| Crystal | Case | Method | Eckart tunneling factor at the highest transition state (100 °C) | Eckart tunneling factor at the highest transition state (200 °C) | Eckart tunneling factor at the highest transition state (300 °C) | Eckart tunneling factor at the highest transition state (400 °C) |
|---|---|---|---|---|---|---|
| ligand swap between (cod)Pt(CH3)2 and BCl3 in the gas phase, forming (cod)Pt(CH3)Cl + BCl2CH3 | cod: 1,5-cyclooctadiene | ωB97M-V//ωB97X-D3(BJ) | 1 | 1 | 1 | 1 |
| gas-phase reaction Mo(MeCp)(CO)(NO) + Si(OH)(CH3)(OSiH3)2 → MoH(OSi(CH3)(OSiH3)2)(MeCp)(CO)(NO) | second reactant: a molecular model of a silanol beside a methyl; surface modeled: a low-k organosilicate | ωB97M-V//ωB97X-D3(BJ) | 1 | 1 | 1 | 1 |
| oxidative addition Ir(acac)(cod)(g) + CH3OH(g) → IrH(CH3O)(acac)(cod)(g) | acac: acetylacetonate, cod: 1,5-cyclooctadiene | ωB97M-V//ωB97X-D3(BJ) | 3.4 | 2 | 1.6 | 1.4 |